Rb2SrTaO3N in Pc, #7 by r²SCAN => clamped-ion permittivity ε∞ computed with the r2SCAN functional 3.68